Task: estimate the hybrid DFT (HSE06) result for Bi substituting for Ti (site 3 of 3) in Hf2ZrTi3N6 (Cm) (16.7% Bi) (remark: doubtful: the cells may differ in a second way, such as a distortion that only some of them made, so their differences needn't come from the stated change).
Answer: density of states within about 0.4 eV of the Fermi level 0.183 states/eV per atom

Task: estimate the HSE12s result for HfMoGe (Pnma).
Answer: density of states within about 0.4 eV of the Fermi level 0.331 states/eV per atom

Q: What does revTPSS give for HfZr4N5 (I4/mmm)?
A: The density of states within about 0.4 eV of the Fermi level is 0.319 states/eV per atom.

Q: What does DFT (PBEsol) give for Sn substituting for Al (6-fold site) in Cu2Al3 (P-3m1) (1 in 18)?
A: The density of states within about 0.4 eV of the Fermi level is 0.283 states/eV per atom.

Q: What does SCAN+rVV10 give for Pt5Ti (#10)?
A: The density of states within about 0.4 eV of the Fermi level is 0.773 states/eV per atom.

Q: What does r2SCAN+rVV10 give for Co2Ni3Cu2 (I4mm)?
A: The density of states within about 0.4 eV of the Fermi level is 0.784 states/eV per atom, the spin polarisation near the Fermi level is -62.76 % and the largest spin moment on one atom is 1.982 μB.

Q: What does DFT (PBEsol) give for Pb2Ag5O6 (#162)?
A: The density of states within about 0.4 eV of the Fermi level is 0.116 states/eV per atom.

Task: estimate the DFT (LDA) result for a substitutional Cu impurity at the Rh site in BiInRh (#216) (substitution level 1/8).
Answer: density of states within about 0.4 eV of the Fermi level 0.445 states/eV per atom

Q: What does v2-sregTM give for PrMo2Si2C (P4/mmm)?
A: The density of states within about 0.4 eV of the Fermi level is 0.520 states/eV per atom.

Task: estimate the DFT (LDA) result for orthorhombic FeB4.
Answer: density of states within about 0.4 eV of the Fermi level 0.362 states/eV per atom

Task: estimate the hybrid DFT (HSE06) result for Al substituting for Si in ErCo2Si2 (I4/mmm) (25% Al).
Answer: density of states within about 0.4 eV of the Fermi level 0.257 states/eV per atom, spin polarisation near the Fermi level -0.73 %, net spin moment of the cell 6.038 μB and largest spin moment on one atom 3.029 μB

Q: What does DFT (r2SCAN) give for In9Au16Pd2 (#107) (dopants on nearby sites)?
A: The density of states within about 0.4 eV of the Fermi level is 0.310 states/eV per atom and the interaction energy of the pair (negative for attraction) is -0.013 eV.

Task: estimate the DFT (r2SCAN) result for a neutral N interstitial in CrAu3 (I4/mmm) (32-atom cell).
Answer: density of states within about 0.4 eV of the Fermi level 0.329 states/eV per atom, spin polarisation near the Fermi level -12.49 %, net spin moment of the cell 2.17 μB and largest spin moment on one atom 3.874 μB

Task: estimate the HISS result for In2Sc2La2O (#139).
Answer: density of states within about 0.4 eV of the Fermi level 0.319 states/eV per atom

Task: estimate the vdW-DF-C09 result for a neutral Hf vacancy (next to 2 Al and 8 Ge) in AlHf4Ge7 (#5) (48-atom supercell).
Answer: density of states within about 0.4 eV of the Fermi level 0.277 states/eV per atom

Task: estimate the hybrid DFT (HSE06) result for a neutral C interstitial in Ca3Pt3Cu (Cmcm) (42-atom cell).
Answer: density of states within about 0.4 eV of the Fermi level 0.306 states/eV per atom

Task: estimate the rVV10 result for ordered Sn0.4Si0.6 (#8).
Answer: density of states within about 0.4 eV of the Fermi level 0.096 states/eV per atom

Task: estimate the DFT (LDA) result for B substituting for Te (site 2 of 2) in mitrofanovite Pt3Te4 (R-3m) (1 in 16).
Answer: density of states within about 0.4 eV of the Fermi level 0.371 states/eV per atom

Q: What does TM give for Hf2Ti4NbN7 (I4mm)?
A: The density of states within about 0.4 eV of the Fermi level is 0.411 states/eV per atom.

Task: estimate the HISS result for a neutral Pt vacancy (site 4 of 5) in Pt14FeMo (#123) (32-atom supercell).
Answer: density of states within about 0.4 eV of the Fermi level 0.504 states/eV per atom, spin polarisation near the Fermi level -20.65 %, net spin moment of the cell 15.73 μB and largest spin moment on one atom 3.894 μB

Task: estimate the DFT (PBEsol) result for GaAgAu5 (#123).
Answer: density of states within about 0.4 eV of the Fermi level 0.306 states/eV per atom

Q: What does r2SCAN+SOC give for Al substituting for Ni in RuCoNi2Si8 (Fmmm) (1 in 4)?
A: The density of states within about 0.4 eV of the Fermi level is 0.201 states/eV per atom.

Q: What does DFT (r2SCAN) give for GaNiCr4S8 (#119) (remark: doubtful: the run may have ended in a false, metastable or unconverged electronic or spin state)?
A: The density of states within about 0.4 eV of the Fermi level is 0.248 states/eV per atom and the spin polarisation near the Fermi level is -82.07 %.

Q: What does DFT (r2SCAN) give for SnPd5P (#123)?
A: The density of states within about 0.4 eV of the Fermi level is 0.394 states/eV per atom.

Task: estimate the DFT (r2SCAN) result for Co2FeCr3Y2C2 (#69) (remark: not the ground state).
Answer: density of states within about 0.4 eV of the Fermi level 0.595 states/eV per atom, spin polarisation near the Fermi level -35.72 % and largest spin moment on one atom 2.697 μB

Task: estimate the DFT (PBEsol) result for Nb substituting for W (next to 10 Si) in TaW3GeSi7 (P4mm) (8.33% Nb).
Answer: density of states within about 0.4 eV of the Fermi level 0.234 states/eV per atom

Q: What does r2SCAN+SOC give for RhNiCu6 (P4/mmm)?
A: The density of states within about 0.4 eV of the Fermi level is 0.747 states/eV per atom.

Q: What does DFT (PBEsol) give for Mn4Fe8CoNi (C2) (remark: doubtful: it relaxed to a cell whose proportions differ from the given one's by over 8%)?
A: The density of states within about 0.4 eV of the Fermi level is 1.224 states/eV per atom, the spin polarisation near the Fermi level is -15.27 %, the largest spin moment on one atom is 1.753 μB and the energy of mixing from Mn2Fe4Co and Mn2Fe4Ni in the Imm2 structure is -6.790 meV/atom.

Q: What does DFT (r2SCAN) give for W3NbS6Te2 (#8)?
A: The density of states within about 0.4 eV of the Fermi level is 0.279 states/eV per atom.

Q: What does TM give for neutral Pt on the Ti site in Pt9Ti2Zr (#123) (24-atom supercell) (remark: doubtful: the average over energy may be far from the value at the Fermi level itself, and can even change the other way)?
A: The density of states within about 0.4 eV of the Fermi level is 0.539 states/eV per atom.

Q: What does DFT (r2SCAN) give for a substitutional Ag impurity at the Pd site in PdV6Sb (#200) (substitution level 1/4)?
A: The density of states within about 0.4 eV of the Fermi level is 1.044 states/eV per atom, the spin polarisation near the Fermi level is -6.43 %, the net spin moment of the cell is 12.89 μB and the largest spin moment on one atom is 0.475 μB.

Task: estimate the DFT (PBEsol) result for SrIrIn4 (Pmma).
Answer: density of states within about 0.4 eV of the Fermi level 0.292 states/eV per atom